Computed values

Si₄O₅N₂ layer on the (001) surface of silicon, Si atom (bonded to 1 O at 1.61 Å, 2 N at 1.74 to 1.76 Å and 1 Cl at 2.04 Å; bonded to the added Cl; 1.8 Å into the amorphous Si4O5N2 from the interface) at a Si dangling bond (backed by two N and one O) with added Cl (charge 0; 2.3 Å into the amorphous Si4O5N2 from the interface) in a stack
functional: PBEsol ΔSCF on HSE06 geometries
remark: atoms' shifts narrowly missed their lab check; one small model of the interface; the frozen core made Si's shifts 12% too large in test molecules
core-level Si 2p binding-energy shift (relative to the same atom without the defect): 0.68 eV
initial-state part of the Si 2p shift (relative to the same atom without the defect): 0.76 eV
final-state (screening) part of the Si 2p shift (relative to the same atom without the defect): -0.08 eV

mono-H-terminated diamond(111) (one H per top C), etch step (*C)3CH + F(g) → (*C)3C• + HF(g) (F• taking H), 0.88 nm² surface cell
functional: r²SCAN+rVV10
remark: not checked against measurements
reaction energy (from the separated reactants to the separated products): -1.61 eV
reaction energy (from the separated reactants to the adsorbed products, before desorption): -2.10 eV
desorption energy of the gaseous product: 0.49 eV

oxygen vacancy (V_O) close to the interface of indium-terminated InAs(001) with Al₂O₃, 1.8 Å into the amorphous Al2O3 from interface 2, the lower cation-terminated (001) face of InAs against Al2O3, at a site bonded to 3 Al, Fermi level at the VBM of InAs, against O2 molecules
functional: r2SCAN meta-GGA
remark: one site in one model; the defect moves or rebonds away from this site; not converged with the cell's size; a lower structure may be missing; not checked against measurements
formation energy (charge +2): 1.54 eV

Ni(CO)₄* on Al/Ni-terminated NiAl(110) precovered with 4.3 C₂H₅/nm², surface cell area 0.94 nm²
functional: rev-vdW-DF2
remark: the layer rearranges into a higher form than its reference, and a lower one may exist
shortest bond from adsorbate Ni to surface Ni: 2.54 Å
shortest bond from adsorbate Ni to surface Al: 2.65 Å
shortest bond from adsorbate C to surface Ni: 1.79 Å
longest Ni-C bond length within the adsorbate: 2.20 Å
longest C-O bond length within the adsorbate: 1.18 Å

Cd-substituted wurtzite ZnS (16.7% cation-site substitution), zero stress, one Zn₄₀Cd₈S₄₈ SQS supercell, coherent switching path through the planar layered-hexagonal structure
functional: r2SCAN meta-GGA
remark: the same calculation in r2SCAN+rVV10 missed its lab check; real films switch at far lower fields
intrinsic coercive field from the path's steepest slope (forward): 29.4 MV/cm
intrinsic coercive field from the path's steepest slope (backward): 29.2 MV/cm

reaction Si2Cl6* → 2 SiCl3* on Ni/Si-terminated NiSi(111) precovered with 1.9 acac per nm², 1.54 nm² cell, acac: acetylacetonate
functional: harmonic transition-state theory on rev-vdW-DF2
remark: this method missed its lab check on clean surfaces' barriers; DFT didn't follow the whole path; may be too fast, as any rise to the separated fragments isn't counted; further bonds break past the saddle
log10 of the forward rate constant in s⁻¹ (200 °C): 0.0
log10 of the forward rate constant in s⁻¹ (300 °C): 2.1
log10 of the forward rate constant in s⁻¹ (400 °C): 3.6
log10 of the reaction probability per collision from the gas (300 °C, if the layer doesn't block it): -9.8

amorphous 4:1:1 indium-gallium-zinc oxide, O atom (bonded to 3 In and 1 Zn; 3.91 Å from the defect) at an O vacancy with one H 2.5 Å away (charge -1; as H on metal; the missing O was bonded to 4 In; the metals nearest to the vacant site are In at 1.9 Å, In at 2.0 Å, In at 2.0 Å, In at 2.4 Å and In at 3.7 Å)
functional: r2SCAN meta-GGA
remark: not checked against measurements; a learned potential made the glass; the structure isn't a minimum in HSE06; it may ionize in a larger cell; metals trap two of the electrons, and in HSE06 such forms are almost never as stable as charge +1; includes a lasting rearrangement of the glass; without the cell's charged background, about 0.2 eV higher per unit of positive charge; with the core hole its sign may differ
initial-state O 1s binding-energy shift (relative to its element's mean in the defect-free film): -0.41 eV
initial-state O 1s binding-energy shift (relative to the same atom without the defect): -0.26 eV

Si₀.₅Ge₀.₅(100)-2×1:H (one per dimer atom) after H→Cl exchange at 4.9 per nm², recoil ejection of SiCl from the surface, entire SiCl fragment knocked perpendicularly away from the surface, initially held by 3 Si–Ge bonds with its Si atom 2.03 Å lower than the highest atom, lateral cell area 1.22 nm², 0 K
functional: r2SCAN meta-GGA
mean length of its Si-Ge bonds to the surface (before the kick): 2.41 Å
Si-Cl bond length within the group (before the kick): 2.06 Å
total Bader charge of the group (before the kick): 0.26 e

V_O near the interfaces of a Hf₀.₅Zr₀.₅O₂/SiO₂ bilayer on Si(001), 2.1 Å into the amorphous SiO2 from interface 2, the first interface of SiO2 with Hf0.5Zr0.5O2, at a site bonded to 2 Si, Fermi level at the VBM of Si, against O2 molecules
functional: HSE06 hybrid DFT
remark: one site in one model; not checked against measurements
formation energy (charge 0): 5.14 eV

2 H added to a Si vacancy near the interface of a-SiO₂ deposited on a-InGaZnO₄, z = 1.8 Å into amorphous SiO₂, with z = 0 at interface 1
functional: r2SCAN meta-GGA
remark: one site in one model; includes a wider rearrangement of the stack; the same calculation in HSE06 missed its lab check
transition level above valence band of amorphous InGaZnO4 (+2/0): 0.53 eV

(110) ZnF₂ surface, reaction Zn(dmae)* + F* + Hdmae(g) → Zn(dmae)2* + HF(g) (dmae = 2-dimethylaminoethoxide) at a top Zn atom (originally bonded to 5 F), 1.65 nm² surface cell
functional: r²SCAN+rVV10
remark: not checked against measurements; a state may be metastable
reaction energy of the ligand's uptake: -0.65 eV

hydroxylated α-Al₂O₃(0001) slab carrying 15.3 bridging OH groups per square nanometer of surface, Cl atom (bonded to Sn; accepting 2 H bonds from O; one of 2 alike) of intact adsorbed SnCl2, θ = 0.73 nm⁻²
functional: r²SCAN on r²SCAN+rVV10 geometries
Bader charge of Cl (ground state): -0.71 e
Bader charge of Cl (with the core hole, counting its charge): 0.02 e
adsorbate's gain of Bader electrons with the core hole (which overstates the charge transfer): 0.16

aqueous conversion of [Ba(H3SiO4)(H2O)8]⁺ (capped square antiprismatic, singlet, ligand bound by 1 OH, protonated at O ×2 and coordinated O) to [Ba(H3SiO4)(H2O)7]⁺ (dodecahedral, singlet, ligand bound by 1 OH, protonated at O ×2 and coordinated O), balanced by liquid water; ligand, in any protonation state: silicate
functional: LC-ωPBE-D3(BJ)/SMD//B3LYP-D4 with no outer waters
remark: not checked against measurements
standard Gibbs energy change at 25 °C: 0.5 kJ/mol

a free-standing (101) film of 8 cation layers cut from polar orthorhombic (Pca21) HfO2, polar axis c, with 3 H2O taken up on each face per 36 Å² cell
functional: r²SCAN+rVV10
remark: not checked against measurements; includes the effect of the field from its faces' net charge; it may have no barrier to the lower form; only metastable
excess energy per surface area (mean of both faces, relative to the crystal and free H2O at 0 K): 0.100 J/m²
energy relative to the bulk monoclinic (P21/c) phase and free H2O at 0 K: 73.2 meV per cation
energy above the lowest structure found for this film: 100 meV per cation

dissociation of adsorbed CH₃OH into adsorbed CH₃O and H on Rh(211) at an EtCp precoverage of 1.7 nm⁻², surface cell area 1.78 nm²
functional: harmonic transition-state theory on rev-vdW-DF2
remark: this method missed its lab check on clean surfaces' barriers; any barrier to entering the layer is left out
log10 of the reaction probability per collision from the gas (300 °C, if the layer doesn't block it): -0.4

α-quartz GeO₂ [P3₁21, trigonal], nitrogen-nitrogen pair (N_O–N_O), charge -1, spin 1/2, about C1 symmetry, nucleus: O with 2 Ge at 1.73 to 1.77 Å, 2.91 Å from the atom with the most spin
functional: HSE06 hybrid DFT
remark: this charge is never the stable one
isotropic ¹⁷O hyperfine coupling a: -5.05 MHz
axial ¹⁷O hyperfine coupling b (A∥ = a + 2b): -2.81 MHz
quadrupole coupling eQVzz/h of ¹⁷O: -7.77 MHz
field-gradient asymmetry η: 0.49
net spin on the atom (in its Voronoi cell): 0.015 electrons
net s spin on the atom (in its PAW sphere): 0.001 electrons

TiN [Fm-3m], ordered alloy with S on 1 of 8 N sites, neutral Ti8N7S cell of symmetry Fm-3m, in tension along [100], other stresses relaxed
functional: r2SCAN meta-GGA
strain energy (at 1% tensile strain): 1.6 meV/atom
strain energy (at 2.5% tensile strain): 9.4 meV/atom
strain energy (at 5% tensile strain): 34.1 meV/atom
strain energy (at 7.5% tensile strain): 69.6 meV/atom
strain energy (at 10% tensile strain): 111.7 meV/atom
strain energy (at 12.5% tensile strain): 156.2 meV/atom

aqueous oxidation of the Si-H bond of Si(SiH₃)F₂-H (a cluster model of silicon) by H₂O₂ with HCl, nonconcerted oxidation, 3 additional explicit H₂O, 1 M preformed etchant complex
functional: ωB97M-V/C-PCM//B3LYP-D4
remark: this method missed its lab check
Gibbs energy of the reactant complex relative to the separated reactants (25 °C): 25.0 kJ/mol
Gibbs energy of the intermediate relative to the separated reactants (adduct, 25 °C): 71.1 kJ/mol
Gibbs energy of the second transition state relative to the separated reactants (Si-O forms, H-O forms, Si-H breaks, O-O breaks and H transfer, 25 °C): 109.7 kJ/mol
Gibbs energy of the product complex relative to the separated reactants (25 °C): -451.5 kJ/mol

underdense amorphous InGaZnO₄ of density 4.75 g/cm³, O atom (neighbours Ga at 1.84 Å (which has 4 O), In at 2.12 Å (3 O), Zn at 2.13 Å (4 O), In at 2.21 Å (6 O); 3.18 Å from the defect) at an O vacancy holding one H (charge -1; as H on metal; the missing O was bonded to 3 In; nearest metals In at 1.7 Å, In at 1.7 Å, In at 2.2 Å, Zn at 3.1 Å and Zn at 3.3 Å)
functional: HSE06 on r²SCAN geometries
remark: such values missed their lab check; a learned potential made the glass; it may ionize in a larger cell; metals trap two of the electrons, and in HSE06 such forms are almost never as stable as charge +1
quadrupole coupling C_Q of ¹⁷O: -1.64 MHz
field-gradient asymmetry η: 0.24

MgO [Fm3̄m, cubic], technetium-on-magnesium substitution, charge +1, spin 1, about D4h symmetry, nucleus: Tc with 6 O at 2.05 to 2.12 Å, part of the defect and with the most spin
functional: HSE06 hybrid DFT
remark: not checked against measurements
quadrupole coupling eQVzz/h of ⁹⁹Tc: -42.4 MHz
field-gradient asymmetry η: 0.00

monoclinic ZrO2 [P21/c], Si on Zr's site next to Ti on Zr's site, charge -1, spin 1/2, about C1 symmetry, nucleus: Ti with 7 O at 2.01 to 2.37 Å and 1 Si at 2.84 Å, part of the defect and with the most spin
functional: HSE06 hybrid DFT
remark: transition-metal guests' couplings missed their lab check; much of the isotropic part may be the PAW potential's error; the orbital term is left out, and may be large
isotropic ⁴⁷Ti hyperfine coupling a: 45.2 MHz

amorphous Al₃O₃N network, one Ne atom, at one cell's bottleneck, in a ring of 6 Al, 3 N and 3 O atoms, centred 1.12 Å from the nearest atom of the undisturbed glass, closest contact Ne to Al 2.12 Å
functional: PBE0-D3(BJ) on r²SCAN+rVV10 geometries
remark: not checked against measurements; a learned potential made the glass; bonds of the glass change; the top is approximate, as no saddle converged
barrier to permeation (highest point of the easiest path through the glass, relative to the free gas): 3.62 eV
barrier to diffusion (highest point of the easiest path through the glass, relative to the lowest site): 2.91 eV

Mg on Ga's site with added H near the interface of Si3N4 on the polar faces of Al0.25Ga0.75N, depth 3.1 Å in Al₀.₂₅Ga₀.₇₅N from interface 1 between metal-polar (0001) Al₀.₂₅Ga₀.₇₅N and Si₃N₄
functional: HSE06 hybrid DFT
remark: one site in one model; its depth differs with its charge; not checked against measurements
binding energy (positive if bound) relative to a free H atom (Fermi level at the VBM of Al0.25Ga0.75N): 5.52 eV
binding energy (positive if bound) relative to a free H atom (Fermi level at mid-gap of Al0.25Ga0.75N): 3.66 eV
binding energy (positive if bound) relative to a free H atom (Fermi level at the CBM of Al0.25Ga0.75N): 1.80 eV

an extra Mn atom in organosilicate glass (SiCOH) with two methyl groups to three Si, charge 0, mean over cells' lowest sites
functional: r2SCAN meta-GGA
remark: not checked against measurements; the glass is a bond-switching model
solution energy (against bulk Mn): 2.21 eV
solution energy (against a free Mn atom): -1.02 eV